Simulation summary

[LAK + Landauer transport] O_i at the bcc Mo Σ33 (-2 -13 5)/(-3 -3 2) asymmetric boundary (33.6°), site ranked 1 of 90 by stability with a machine-learned interatomic potential (1 = most stable), 0.72 solute atoms/nm² (remark: the same calculation in r2SCAN missed its lab check on pure metals' clean boundaries): excess specific resistance relative to the clean boundary = 0.037 fΩ m², resistance-area product = 0.923 fΩ m², 1 − T̄ for electrons incident from the (-2 -13 5) grain (T̄ = mean transmission probability) = 52.2 %, 1 − T̄ for electrons incident from the (-3 -3 2) grain (T̄ = mean transmission probability) = 51.7 %, Landauer–Büttiker conductance per unit area = 0.5631 ×10¹⁵ S/m²
[r2SCAN with a full core hole] amorphous InGaZnO4, O atom (neighbours Zn at 1.89 Å (which has 4 O), In at 2.22 Å (6 O), In at 2.23 Å (6 O), In at 2.27 Å (6 O)), defect-free, melt-quenched sample 8, broadened by 1 eV, energy scale aligned to the experimental peak of ZnO (remark: not checked against measurements; a learned potential made the glass): absolute height of the 1st of 4 peaks in the oxygen K-edge absorption spectrum = 1.38 Mb, oxygen K-edge photoabsorption cross section at peak 2 of 4 = 0.91 Mb, σ_abs at the 3rd of 4 O K-edge peaks = 0.51 Mb, σ_peak (O K-edge, peak 4 of 4) = 0.32 Mb
[rev-vdW-DF2] Al(CH3O) on Al-terminated Al3Ta(110) (remark: this method missed its lab check): E_f (vs. Al(s), CH4(g), H2O(g), H2(g)) = 0.12 eV
[transition-state theory on r2SCAN+rVV10] amorphous SiO2 with 4.1 OH per nm², reaction O-[C5H13O2Si]* + HfCp(NMe2)3 → O-Hf(C5H5)(NMe2)2* + [C5H13O2Si]NMe2 (HfCp(NMe2)3 = (cyclopentadienyl)tris(dimethylamido)hafnium) at a full inhibitor layer of trimethoxy(propyl)silane (bound by Si(nPr)(OMe)3 + H* → SiC5H13O2* + CH4O; 2.8 per nm²), 1.45 nm² cell, gas at 10 Pa (remark: not checked against measurements; from a constrained structure, not a true saddle; one patch of a glass that a learned potential made; the slab has a lower form; with estimated vibrations): log10 A (s⁻¹), reaction from the adsorbed state, 250 °C = 10.2, log10[k(250 °C)/s⁻¹] for the adsorbed precursor state reacting = -30.9
[r2SCAN+rVV10] Mo_4 on clean TiN(100), unreacted on the surface (remark: this method missed its lab check): energy of the heaped or upright form less the flat-lying form = 2.38 eV
[HSE] Si (silicon), hydrogen interstitial complexed with a substitutional silver atom, charge -1, spin 1/2, about Cs symmetry, nucleus: Si with 4 Si at 2.35 to 2.36 Å, 3.8 Å from the atom with the most spin, mean of 2 alike, the higher in axial coupling's size of 2 such (remark: not fully relaxed; the isotropic part lacks core polarization): ²⁹Si a_iso = -11.5 MHz, ²⁹Si anisotropic HFCC A_aniso (A∥ = A_iso + 2A_aniso) = -2.09 MHz
[r²SCAN] amorphous In2O3, O atom (bonded to 4 In; 3.12 Å from the defect) at interstitial H (charge -1; as H on metal; nearest metals In at 1.8 Å, In at 2.0 Å, In at 2.5 Å, In at 3.3 Å and In at 3.7 Å) (remark: such values missed their lab check; a learned potential made the glass; usually not the lowest form at this charge): oxygen-17 quadrupolar coupling C_Q = 2.39 MHz, quadrupole asymmetry parameter η = 0.17
[HSE] a Ge dangling bond (backed by three O) near the interface of GeO2 on Ge(111), 5.9 Å into the amorphous GeO2 from interface 2, total charge 0, reaction: Ge• + H2 → Ge-H + H (remark: one path at one site in one model; not checked against measurements): initial-state energy, EIS, with the lone neutral dangling bond and H2 in the gas phase as the energy zero = 0.01 eV, apparent activation energy relative to the separated neutral dangling bond and gas-phase H2 = 1.10 eV, ΔEFS vs. DB⁰ + H2(g) = 0.99 eV, reaction energy from isolated reactants to isolated products = 0.91 eV
[r2SCAN+rVV10] fluorinated wurtzite ZnO(10-10), with 11.9 F per nm², ligand transfer F* + GeCl4 → Cl* + GeFCl3, which hands Cl to a top Zn atom (originally bonded to 4 F and 1 O), 1.34 nm² cell (remark: the surface is metastable, as it has a lower form): bond length of the newly formed Cl–Zn bond in the product state = 2.29 Å
[r2SCAN ΔSCF on r2SCAN+rVV10 geometries] hydroxylated α-Al2O3 (0001) facet with bridge-bonded OH at a surface concentration of 15.3/nm², C atom (in C6H17HfN2O; bonded to 3 H and C; one of 2 alike) of the adsorbed product of the step O-Hf(NEtMe)3* + H2O → O-Hf(NEtMe)2(OH)* + HNEtMe (earlier: Hf(NEtMe)4 binds at O-H and loses NEtMe as HNEtMe), at a coverage of 0.73/nm² (remark: its lab check passed, but had no case like this; the product may have lower forms): C 1s core-electron binding energy (CEBE) from the adsorbate-free substrate's vacuum level on a scale anchored to one measured line = 288.76 eV
[RPBE//rev-vdW-DF2] surface reaction CH2CH_ads → CH2_ads + CH_ads on CoSi2(111), Si termination (remark: not checked against measurements): energy of reaction with all species adsorbed separately = 1.04 eV
[r2SCAN+rVV10] β-Si3N4(0001) covered with NH2 (6.0 nm⁻²) and NH (6.0 nm⁻²), band of the rock of CH3 bonded to N (mixed with the antisymmetric Hf-N stretch of N bonded to two C and Hf; the 3rd highest in wavenumber of 3 such; 2 modes per cell) at the reacting site after the step N-H* + Hf(NMe2)4 → N-Hf(NMe2)3* + HNMe2, cell covering 1.5 square nanometres (remark: such values missed their lab check in r2SCAN+rVV10; the product may have lower forms): min. harmonic freq. in the band = 513 1/cm, highest harmonic normal-mode frequency within the band = 521 1/cm
[GGA-PBEsol] germanium-doped ZrO2 in the polar Pca2_1 phase, Ge on 6.25% of cation sites, ε = +2% (biaxial), (111) film, Zr30Ge2O64 SQS supercell, uniform P reversal, oxygen moving across the cation planes via a Pbcm structure (remark: not checked against measurements; the polar phase is strongly distorted): energy barrier for polarization reversal = 181.7 meV per formula unit, ΔE between final and initial polarization states, E_final − E_initial, with dopants kept on their original sites = 9.8 meV per formula unit, spontaneous polarization Ps (half the switched charge along c) = 81.7 μC/cm²
[r2SCAN+rVV10] Yb-doped wurtzite GaN with Yb on 4.17% of cation sites, unstressed, disorder represented by a single Ga46Yb2N48 quasirandom cell (remark: not checked against measurements): κ⊥ (static, perpendicular to c, fixed strain) = 9.72, static dielectric constant along c at fixed strain = 10.81
[PBEsol on r2SCAN+rVV10 geometries] CaTiO3 (perovskite, 8 f.u. cell, 6 Hf in place of Ti), single quasirandom supercell with P1 symmetry at zero stress, pseudocubic axes a, b, c from shortest to longest (remark: not checked against measurements): mean Z*aa(Ca) = 2.37 e, mean Born effective charge Z*bb of Ca = 2.44 e, average dynamical effective charge of calcium in the c direction = 2.47 e, mean Z*aa(Hf) = 5.77 e, mean Born effective charge Z*bb of Hf = 5.85 e, average dynamical effective charge of hafnium in the c direction = 5.64 e
[PBEsol on r2SCAN geometries] AlAs (aluminum arsenide) (F-43m), (111) lamella of four hexagonal-stacked layers, both interfaces combined: −eΔφ across the fault, going toward the cation face (φ = electrostatic potential) = 0.097 eV
[GGA-PBEsol] Mg-doped wurtzite ZnO with Mg on 25% of cation sites, unstressed, disorder represented by a single Zn36Mg12O48 quasirandom cell (remark: not checked against measurements): κ⊥ (static, perpendicular to c, fixed strain) = 8.38, static dielectric constant along c at fixed strain = 9.39
[DD-PBE0 on HSE06 geometries] monoclinic HfO2 (P21/c), Co on Hf's site, charge +1, spin 1, about C1 symmetry (remark: a lower, rearranged state exists; the ground state is unsure): total spin population on the Co atoms = 1.20 electrons, total spin population on the Hf atoms = -0.01 electrons, total spin population on the O atoms = 0.81 electrons
[r²SCAN] VSi2 (P6222), free-standing 0.65 nm diameter [2-1-10] nanowire, 12 atoms per repeat, as V4Si8, 300 K, current along the wire (remark: not checked against measurements; partly reconstructed from the ideal cut; magnetic here, unlike the bulk, perhaps spuriously; functionals differ widely on its moments): ballistic conductance = 1.11 G₀, area-normalized ballistic conductance = 0.261 ×10¹⁵ S/m², ballistic conductance per unit area relative to bulk = 0.639, electrical conductivity normalized to the bulk value for the same constant relaxation time = 1.38, G↑/(G↑ + G↓) in the ballistic limit (↑ = majority spin) = 55 %
[ωB97M-V//ωB97X-D3(BJ)] the gas-phase dissociative ionization e⁻ + C5Me5H → C10H15⁺ (SMILES [CH2]C1=C(C)C(C)C(C)=C1C) + H + 2 e⁻, parent molecule: pentamethylcyclopentadiene: reaction threshold energy from thermochemistry at 0 K = 10.27 eV
[HSE06 ΔSCF on r2SCAN geometries] 4H-silicon carbide (P63mc), carbon-site vacancy complexed with a phosphorus-on-silicon substitution, 4H polytype, charge -1, on the C site with 4 Si at 1.89 Å and the Si site with 4 C at 1.89 to 1.90 Å, atom: C with 1 P at 1.88 Å and 3 Si at 1.89 to 1.91 Å, 1.9 Å from the defect (remark: such values missed their lab check): C 1s XPS chemical shift vs. the equivalent site in the defect-free crystal = 0.18 eV, C 1s core-level binding energy shift relative to the average over C sites in the perfect crystal = 0.21 eV
[PBE0-D3(BJ)//ωB97X-D3(BJ)] gas-phase dissociative ionization e⁻ + Rh(thd)(CO)2 → Rh(thd)(CO)⁺ + CO + 2 e⁻, thd: 2,2,6,6-tetramethyl-3,5-heptanedionato (remark: not checked against measurements): reaction threshold energy from thermochemistry at 0 K = 9.59 eV
[rev-vdW-DF2] overall reaction Mo(C6H6)2(g) + 4 SiH3Cl(g) = MoSi2(s) + 2 C6H6(g) + 2 SiCl2(g) + 6 H2(g) (remark: this method missed its lab check, putting depositions too far uphill): electronic energy of reaction = -0.68 eV, Gibbs free energy of reaction at 200 °C and 1 bar partial pressure of each gas = -3.85 eV, Gibbs free energy of reaction at 300 °C and 1 bar partial pressure of each gas = -4.45 eV, Gibbs free energy of reaction at 400 °C and 1 bar partial pressure of each gas = -5.05 eV
[r2SCAN + Landauer transport] Mo at the (10-12)[1-210] symmetric tilt boundary in hexagonal close-packed Ru, substituted for Ru, areal solute concentration 1.46 atoms/nm² (remark: this method missed its lab check on pure metals' clean boundaries; may not be converged): excess specific resistance relative to the clean boundary = 0.002 fΩ m², resistance-area product = 0.546 fΩ m², average probability of electron reflection = 48.8 %, Landauer–Büttiker conductance per unit area = 0.8932 ×10¹⁵ S/m²